First-principles data

Task: estimate the Meep, on r²SCAN result for HfCu$_{2}$Al$_{5}$ [I4/mmm].
Answer: dense-line contrast of the mask 91.6 % and mask ΔBF between two pitches 14.4 nm

Task: estimate the Meep, on r²SCAN+rVV10 result for CaPdIn$_{2}$ [Cmcm].
Answer: dense-line contrast of the mask 94.0 % and mask ΔBF between two pitches 11.5 nm

Q: What does Meep, on r²SCAN give for Ti$_{3}$Mn$_{2}$In [P4/mmm]?
A: The dense-line contrast of the mask is 92.1 % and the mask ΔBF between two pitches is 12.5 nm.

Q: What does Meep, on r²SCAN give for tetragonal Ruddlesden–Popper La$_{4}$Ni$_{3}$O$_{10}$?
A: The dense-line contrast of the mask is 100 % and the mask ΔBF between two pitches is 12.3 nm.

Q: What does Meep, on r²SCAN+rVV10 give for YCuIn$_{2}$ [I4/mmm]?
A: The dense-line contrast of the mask is 92.9 % and the mask ΔBF between two pitches is 13.9 nm.

Q: What does Meep, on r²SCAN give for La$_{3}$HgO [Pm$\bar{3}$m]?
A: The dense-line contrast of the mask is 94.7 % and the mask ΔBF between two pitches is 13.7 nm.

Q: What does Meep, on r²SCAN give for LiMg$_{8}$Au$_{6}$ [R$\bar{3}$]?
A: The dense-line contrast of the mask is 95.3 % and the mask ΔBF between two pitches is 17.7 nm.

Q: What does Meep, on r²SCAN give for LaY$_{2}$OsSi$_{2}$ [Pnma]?
A: The dense-line contrast of the mask is 94.5 % and the mask ΔBF between two pitches is 8.1 nm.

Q: What does Meep, on r²SCAN give for MgHf2 [I4/mmm]?
A: The dense-line contrast of the mask is 92.6 % and the mask ΔBF between two pitches is 12.1 nm.

Q: What does Meep, on r²SCAN give for Ti$_{3}$SiN$_{2}$ [P6$_{3}$/mmc]?
A: The dense-line contrast of the mask is 96.5 % and the mask ΔBF between two pitches is 5.6 nm.

Task: estimate the Meep, on r²SCAN+rVV10 result for BaAg3Al2 [P6/mmm].
Answer: dense-line contrast of the mask 94.5 % and mask ΔBF between two pitches 13.9 nm

Q: What does Meep, on r²SCAN give for NdPd2O4 [I41/a]?
A: The dense-line contrast of the mask is 100 % and the mask ΔBF between two pitches is 9.0 nm.

Task: estimate the Meep, on r²SCAN result for TbAgSb2 [P4/nmm].
Answer: dense-line contrast of the mask 92.8 % and mask ΔBF between two pitches 11.0 nm

Task: estimate the Meep, on r²SCAN result for inverse Heusler Fe$_{2}$CoAl.
Answer: dense-line contrast of the mask 96.9 % and mask ΔBF between two pitches 6.5 nm

Task: estimate the Meep, on r²SCAN with the gap of HSE06 result for Cs3OsO4 [I4/mmm].
Answer: dense-line contrast of the mask 98.2 % and mask ΔBF between two pitches 6.3 nm

Task: estimate the Meep, on r²SCAN result for Sc$_{3}$Sn [P6$_{3}$/mmc].
Answer: dense-line contrast of the mask 91.9 % and mask ΔBF between two pitches 11.3 nm